{"formula": "amorphous indium gallium zinc oxide with an atomic ratio of In:Ga:Zn = 1:3:6", "case": "Ga atom (bonded to 4 O at 1.85 to 1.90 Å), defect-free, quenched sample 8", "xc": "r2SCAN", "remark": "such values missed their lab check; a learned potential made the glass", "nuclear quadrupole coupling constant C_Q of ⁷¹Ga [MHz]": -17.0, "quadrupolar asymmetry parameter ηQ": 0.87}
{"formula": "initially clean rutile GeO2(110) with 3.7 O atoms per nm² each replaced by 2 Br atoms", "case": "1.07 nm² cell", "xc": "r2SCAN+rVV10", "remark": "a rebuilt layer, which a real surface needn't reach; sensitive to the slab's thickness; this coverage is unstable against its neighbours, or a lower structure was missed", "back-bond scission count per cell": 5}
{"formula": "GaN", "case": "Mo_i defect, charge +4, atom: Ga with 4 N at 1.84 to 2.13 Å, 1 Mo at 2.44 Å and 3 Ga at 2.59 to 2.69 Å, 2.4 Å from the defect", "xc": "HSE06 ΔSCF on r2SCAN geometries", "remark": "such values missed their lab check, which had only other elements", "Ga 2p core-electron binding energy shift (ΔCEBE) relative to the pristine lattice [eV]": 2.22}
{"formula": "adsorbate-free MgO(100)", "case": "ordered monolayer of the amine C10H6F17N (R-NH2 → RNH2*, R = 1H,1H,2H,2H-perfluorodecyl)", "xc": "r2SCAN+rVV10 on rev-vdW-DF2 geometries", "remark": "not checked against measurements; a small difference, which magnifies errors", "ΔE_rxn per additional molecule for a coverage change from 2.84 to 3.25 nm⁻² (exothermic if negative) [eV]": -0.6, "ΔE_rxn per additional molecule for a coverage change from 3.25 to 3.79 nm⁻² (exothermic if negative) [eV]": -1.6}
{"formula": "intermediate complex in the ligand exchange BBr3 + BCl3 → BBr2Cl + BBrCl2 in the gas phase", "case": "singlet, with both the old and the new bonds", "xc": "r2SCAN-D4//ωB97X-D3(BJ)", "remark": "not checked against measurements", "enthalpy change from the free reactants at 298 K [kJ mol⁻¹]": 60.7}
{"formula": "reaction AlH(Cp)* → AlH* + (Cp)* on Al/Cu-terminated η2-CuAl(001) (axes b < c < a)", "xc": "harmonic transition-state theory on rev-vdW-DF2", "remark": "this method missed its lab check on barriers", "log10 of the forward rate constant in s⁻¹ at 200 °C": 9.4, "log10 of the forward rate constant in s⁻¹ at 300 °C": 9.9, "log10 of the forward rate constant in s⁻¹ at 400 °C": 10.2, "300 °C reverse rate constant per site at unit coverages, log10(k/s⁻¹)": 7.2}
{"formula": "dissociation of adsorbed CH3CH(CH3)O into adsorbed CH3C(CH3)O and H on the Si/Ti-terminated Ti5Si3(0001) surface", "xc": "optB88-vdW//rev-vdW-DF2", "remark": "the same calculation in rev-vdW-DF2 missed its lab check; the program warned about an electronic state; the barrier may be too low, as DFT didn't follow the whole path", "activation barrier relative to the adsorbed reactant [eV]": 1.12}
{"formula": "baddeleyite-type HfO2", "case": "C_O–Ta_Hf, charge -2, spin 1/2, on the O site with 4 Hf at a mean 2.20 Å, about C1 symmetry, nucleus: Hf with 6 O at 2.08 to 2.30 Å and 1 C at 2.15 Å, 3.9 Å from the atom with the most spin", "xc": "PBEsol on HSE06 geometries", "atomic spin population (Voronoi partitioning) [electrons]": 0.040}
{"formula": "beta-Ga2O3", "sg": "C2/m, #12", "case": "Sn_Ga–O_i, charge 0, spin 1/2, on the Ga site with 6 O at a mean 2.00 Å, about C1 symmetry, nucleus: Ga with 6 O at 1.93 to 2.10 Å, 2.77 Å from the atom with the most spin", "xc": "HSE06", "remark": "this charge is never the stable one; the isotropic part lacks core polarization", "isotropic hf interaction constant a of ⁶⁹Ga [MHz]": -16.7, "b(⁶⁹Ga) (axial hf term, A∥ = a + 2b) [MHz]": -0.37}
{"formula": "one H atom on a free-standing h-BN sheet, one layer thick, with a Stone–Wales bond-rotation defect", "case": "the relaxed defect's two sides differ, and one is called the upper", "xc": "transition-state theory on HSE06-D3(BJ) on r2SCAN+rVV10 geometries", "remark": "not checked against measurements; the atom heals the defect; the atom probably desorbs more easily than it passes; rough, by a factor of ten or more; no tunnelling", "log10 k in s⁻¹ for penetration from the landing site, arrival from above, 25 °C": -13.2, "log10 k in s⁻¹ for penetration from the landing site, arrival from above, 400 °C": 1.6}
{"formula": "cubic In2O3", "case": "Mg_In–V_In, on the In site with 6 O neighbours at a mean 2.18 Å and the In site with 6 O neighbours at a mean 2.19 Å, net spin 3 μB at charge +1 and 2 μB at charge 0", "xc": "HISS", "remark": "the same atoms are lower as another defect; the host also self-traps holes; such values missed their lab check", "vertical emission energy for radiative hole capture at charge state 0 [eV]": 0.07, "optical ionization energy (vertical) for hole detrapping from charge +1 [eV]": 2.49}
{"formula": "the reaction CH3CH2OH* → CH3CHOH* + H* on Rh(111) precovered with 3.0 CH2CHCH2 per nm²", "case": "1.01 nm² cell", "xc": "RPBE//rev-vdW-DF2", "reverse activation barrier from the separately adsorbed products [eV]": 0.47}
{"formula": "a-Ga-Zn-O (cation ratio Ga:Zn = 1:2)", "case": "O atom (bonded to 3 Ga; 3.31 Å from the defect) at interstitial H (charge -1; as a hydroxyl; nearest metals Ga at 2.3 Å, Ga at 2.5 Å, Ga at 2.5 Å, Zn at 3.0 Å and Zn at 3.5 Å)", "xc": "r2SCAN", "remark": "such values missed their lab check; a learned potential made the glass; metals trap two of the electrons, and in HSE06 such forms are almost never as stable as charge +1", "¹⁷O quadrupole coupling constant (C_Q) [MHz]": 6.07, "quadrupolar asymmetry parameter ηQ": 0.25}
{"formula": "a Ge vacancy near the interface of HfO2 on Ge(001)", "case": "7.5 Å into the Ge from interface 1, the upper (001) face of Ge against HfO2, at a site bonded to 4 Ge", "xc": "r2SCAN", "remark": "one site in one model; not converged with the cell's size; the same calculation in HSE06 missed its lab check", "(-1/-2) charge transition level above the Ge VBM [eV]": 0.05}
{"formula": "Mn-for-Si substitution at the (101) twin boundary of MnP-structure NiSi", "case": "0.99 solute atoms per nm²", "xc": "RPBE", "remark": "not checked against measurements; a lower structure may exist", "segregation energy from the same sort of site in bulk NiSi (negative if bound) at the most stable site [eV]": -0.36}
{"formula": "adsorbate-free TiN(100)", "case": "one impact of a neutral 25 eV Xe atom, incident along the normal, aimed at a point 0.1 Å from the highest Ti atom, on a line that passes 0.10 Å from Ti 0.2 Å below the top and 0.10 Å from N 2.2 Å below the top, slab at 0 K, depths below the host's highest atom, negative above it", "xc": "r2SCAN molecular dynamics", "remark": "one trajectory, not a mean", "projectile depth at 61.8 fs [angstrom]": -1.24, "projectile depth at 102.6 fs [angstrom]": -1.05, "projectile depth at 157.2 fs [angstrom]": -2.30, "projectile depth at 177 fs [angstrom]": -2.92, "projectile depth at 196.6 fs [angstrom]": -3.56, "projectile depth at 234.9 fs [angstrom]": -4.81}
{"formula": "intermediate of the gas-phase ligand exchange Rh(EtCp)(CO)2 + Al(CH3)3 → Rh(CH3)(CO)2 + Al(EtCp)(CH3)2", "case": "singlet, with both the old and the new bonds", "xc": "ωB97X-D3(BJ)", "distance between the Al and C atoms that become bonded in the reaction [angstrom]": 2.13, "Al-C MBO (bond formed on reaction)": 0.79}
{"formula": "amorphous indium gallium zinc oxide with an atomic ratio of In:Ga:Zn = 3:2:1", "case": "O atom (bonded to 2 Ga and 1 Zn; 3.88 Å from the defect) at an O vacancy with one H 2.9 Å away (charge -1; as H on metal; the missing O was bonded to 1 In, 1 Ga and 2 Zn; the metals nearest to the vacant site are Ga at 1.7 Å, In at 1.9 Å, Zn at 2.2 Å, Zn at 2.3 Å and In at 3.6 Å)", "xc": "LAK on r2SCAN geometries", "remark": "such values missed their lab check; a learned potential made the glass; it may ionize in a larger cell; metals trap two of the electrons, and in HSE06 such forms are almost never as stable as charge +1", "¹⁷O quadrupole coupling constant (C_Q) [MHz]": 4.74}
{"formula": "Zn-substituted wurtzite BeO (33.3% cation-site substitution)", "case": "stress-free, one quasi-random Be32Zn16O48 cell, lowest unconstrained path found for polarization reversal in 48 formula units", "xc": "PBEsol", "remark": "not checked against measurements", "ferroelectric switching barrier [meV per formula unit]": 40.5}
{"formula": "fluorinated α-Al2O3(0001), with 15.3 bridging F per nm², then modified (O replaced by 2 F: 2.2 per nm²)", "case": "recoil ejection of AlF from the surface, kick along the outward normal to the group AlF as a whole, which has 4 Al-F bonds to the surface and whose Al lies 1.34 Å below the highest atom, 1.37 nm² cell at 0 K, one trajectory after a recoil of 13.36 eV, the departing fragment being the kicked atoms with any ligands that hung on them, less any that have broken away", "xc": "r2SCAN molecular dynamics", "normal kinetic energy of the departing fragment at 7.25 fs [eV]": 11.69, "normal kinetic energy of the departing fragment at 14.82 fs [eV]": 9.00, "normal kinetic energy of the departing fragment at 23.25 fs [eV]": 6.42, "normal kinetic energy of the departing fragment at 35.69 fs [eV]": 3.73, "normal kinetic energy of the departing fragment at 48.05 fs [eV]": 3.26, "normal kinetic energy of the departing fragment at 61.67 fs [eV]": 3.20}
{"formula": "NH2 on (0001)-oriented ruthenium with a preadsorbed MeCp density of 1.9 × 10¹⁴ cm⁻²", "case": "1.59 nm² cell", "xc": "r2SCAN+rVV10//rev-vdW-DF2", "remark": "the same calculation in rev-vdW-DF2 missed its lab check on clean surfaces", "formation energy w.r.t. NH3(g) + H2(g) [eV]": -0.62}
{"formula": "wurtzite AlN", "sg": "P63mc", "case": "Ti on Al's site next to Zn on Al's site, charge +1, spin 1/2, about Cs symmetry, nucleus: Al with 4 N at 1.87 to 1.91 Å, 1.91 Å from the atom with the most spin", "xc": "r2SCAN on HSE06 geometries", "remark": "the isotropic part lacks core polarization", "isotropic ²⁷Al HFCC [MHz]": -21.8, "²⁷Al anisotropic hyperfine constant b (A∥ = a + 2b) [MHz]": 0.96}
{"formula": "Mo2C", "sg": "Pbcn, #60", "case": "ζ-Fe2N-type structure, axes a < c < b, in tension along [001], other stresses relaxed", "xc": "r2SCAN", "stored elastic energy at 1% elongation [meV/atom]": 1.5, "stored elastic energy at 2.5% elongation [meV/atom]": 9.1, "stored elastic energy at 5% elongation [meV/atom]": 34.6, "stored elastic energy at 7.5% elongation [meV/atom]": 73.8, "stored elastic energy at 10% elongation [meV/atom]": 123.7, "stored elastic energy at 12.5% elongation [meV/atom]": 180.9}
{"formula": "bare Si(001)-2×1 surface", "case": "reaction C (second layer) + Si (top layer) → C (top layer) + Si (second layer) (direct exchange between the top two layers; the two bonded atoms swap places directly, with no adatom or vacancy to help), 2.36 nm² cell", "xc": "transition-state theory on r2SCAN+rVV10", "remark": "not checked against measurements; a bare dimer is flat rather than buckled in some state; a structure isn't fully relaxed; its electronic state is in doubt; the reference surface relaxed to a lower form", "log10 k (k in s⁻¹) at 400 °C": -0.4, "log10 k (k in s⁻¹) at 600 °C": 2.8, "log10 k (k in s⁻¹) at 800 °C": 4.8, "log10 k (k in s⁻¹) at 1000 °C": 6.1}